monoclinic MgBi2O6 (No. 12); r2SCAN meta-GGA; avg. NN distance at the Bi site (5 neighbors): 2.087 Å